Calculations on a (11-20) slab of Sc6FeAs2 in P-62m (terminated by Sc over 2 Sc and, on the other side, terminated by 2 Sc over FeAs2) with r2SCAN meta-GGA yield an average surface formation energy of 1.11 J/m² and an average of the principal surface stresses (mean of both faces, tension positive) of 1.7 N/m.
With r2SCAN meta-GGA, we obtain for a (10-12) slab of CaZnSn in P63mc (terminated by a half layer of Zn over Sn and 2 Ca and, on the other side, terminated by a half layer of Zn over Sn) an average surface formation energy of 0.90 J/m² and an average of the principal surface stresses (mean of both faces, tension positive) of 0.2 N/m.
With r2SCAN meta-GGA, we obtain for a (101) slab of ThAu2Ge2 in I4/mmm (terminated by Au over Ge and, on the other side, terminated by Th over Au) an average surface formation energy of 0.86 J/m² and an average of the principal surface stresses (mean of both faces, tension positive) of 0.8 N/m.
With r2SCAN meta-GGA, we obtain for a (001) slab of ZnNi2O4 in I41/a (terminated by Zn over 2 O and, on the other side, terminated by 2 O over 2 Ni) an average surface formation energy of 1.31 J/m² and an average of the principal surface stresses (mean of both faces, tension positive) of 2.8 N/m.
With r2SCAN meta-GGA, we obtain for the (0001) surface of LaRh3 in R-3m (ending in Rh over La and, on the other side, ending in La over 3 Rh) an average surface formation energy of 1.51 J/m² and an average of the principal surface stresses (mean of both faces, tension positive) of 3.1 N/m.
Calculations on a (031) slab of La2YRhAl3Si2 in Amm2 (terminated by Al over Al and Si and, on the other side, terminated by Al over LaY) with r2SCAN meta-GGA yield an average surface formation energy of 1.14 J/m² and an average of the principal surface stresses (mean of both faces, tension positive) of 0.5 N/m.
Calculations on the (001) surface of La2PdGa7 in P4mm (ending in La over Ga and, on the other side, ending in Ga over 2 Ga) with r2SCAN meta-GGA yield an average surface formation energy of 1.16 J/m² and an average of the principal surface stresses (mean of both faces, tension positive) of 0.6 N/m.
Calculations on a (0001) slab of Y10Ga3Sb3 in P-62m (terminated by 2 Y over Y3Ga3 and, on the other side, terminated by Y3Sb3 over 2 Y) with r2SCAN meta-GGA yield an average surface formation energy of 0.92 J/m² and an average of the principal surface stresses (mean of both faces, tension positive) of 0.8 N/m.
Calculations on a (10-10) slab of FeNb3S6 in P6322 (terminated by FeNb2S4 over FeNb2S4 and, on the other side, terminated by Nb2S4 over FeNb2S4) with r2SCAN meta-GGA yield an average surface formation energy of 1.42 J/m² and an average of the principal surface stresses (mean of both faces, tension positive) of 0.1 N/m.
Calculations on a (100) slab of C15 SrAl2 (terminated by Sr over 2 Al and, on the other side, terminated by 2 Al over Sr) with r2SCAN meta-GGA yield an average surface formation energy of 0.92 J/m² and an average of the principal surface stresses (mean of both faces, tension positive) of 0.4 N/m.
With r²SCAN+rVV10, we obtain for a (01-120) slab of CdGa4Sb4S in R3m (terminated by a half layer of CdS over Ga4Sb4) an average surface formation energy of 0.69 J/m² and an average of the principal surface stresses (mean of both faces, tension positive) of 0.4 N/m.
Calculations on a (001) slab of DyRh2Ge2 in I4/mmm (terminated by Dy over Ge and, on the other side, terminated by Ge over 2 Rh) with r2SCAN meta-GGA yield an average surface formation energy of 1.28 J/m² and an average of the principal surface stresses (mean of both faces, tension positive) of -0.2 N/m.